Compound  Symmetry  Theory  Result
Cs₃NaMo₂O₈  #164  r2SCAN meta-GGA  calculated density 4.30 g cm⁻³; energy above the convex hull of competing phases 4 meV per atom; E_coh 4.92 eV per atom
Ti₅Rh₃  #229  GGA-PBE  calculated density 7.49 g cm⁻³; energy above the convex hull of competing phases 42 meV per atom; E_coh 6.06 eV per atom; total DOS at the Fermi energy 1.20 per eV per atom
Sc₆Ru₂In  #71  r2SCAN meta-GGA  calculated density 5.08 g cm⁻³; energy above the convex hull of competing phases 34 meV per atom; E_coh 4.80 eV per atom; total DOS at the Fermi energy 0.77 per eV per atom
ordered GeSe₀.₅S₁.₅  #5  r2SCAN meta-GGA  calculated density 3.51 g cm⁻³; energy above the convex hull of competing phases 10 meV per atom; E_coh 3.56 eV per atom